DFT results

Compound; Symmetry; Method; Formation energy [eV/atom]
Al3PtLi2O6; P6_3/mmc; DFT-r2SCAN; -2.71